## amorphous InGaZnO4 (cooled at 270 K/ps), In atom (bonded to 6 O at 2.06 to 2.49 Å), defect-free, quenched sample 5
LAK on r2SCAN geometries results
remark: such values missed their lab check, which had only other elements; a learned potential made the glass
nuclear quadrupole interaction constant C_Q(¹¹⁵In): -226 MHz

## amorphous mixed oxide of indium, gallium and zinc in the atomic proportions 10:1:1, In atom (bonded to 6 O at 2.12 to 2.32 Å), pristine, quenched model 4
r²SCAN results
remark: such values missed their lab check, which had only other elements; a learned potential made the glass
nuclear quadrupole interaction constant C_Q(¹¹⁵In): -94 MHz
EFG tensor asymmetry: 0.60

## non-crystalline In$_{2}$O$_{3}$, In atom (bonded to 5 O; to 6 O without the defect; 2.80 Å from the defect) at an O vacancy holding one H (charge +1; as H on metal; the missing O was bonded to 3 In; nearest metals In at 2.3 Å, In at 2.7 Å, In at 2.8 Å, In at 2.8 Å and In at 3.6 Å)
LAK on r2SCAN geometries results
remark: such values missed their lab check, which had only other elements; a learned potential made the glass
nuclear quadrupole interaction constant C_Q(¹¹⁵In): 367 MHz

## amorphous mixed oxide of indium, gallium and zinc in the atomic proportions 2:1:1, In atom (bonded to 5 O at 2.06 to 2.22 Å), pristine, quenched model 7
LAK on r2SCAN geometries results
remark: such values missed their lab check, which had only other elements; a learned potential made the glass
nuclear quadrupole interaction constant C_Q(¹¹⁵In): -158 MHz

## amorphous InZnO_x (In/Zn = 1/1), In atom (bonded to 5 O at 2.06 to 2.16 Å), pristine, quenched model 2
HSE06 on r2SCAN geometries results
remark: such values missed their lab check, which had only other elements; a learned potential made the glass
nuclear quadrupole interaction constant C_Q(¹¹⁵In): 82 MHz